## orthorhombic Ca2CdO3 (001) [No. 71], 20.0 Å thick
HISS results
calculated smallest direct gap: 3.224 eV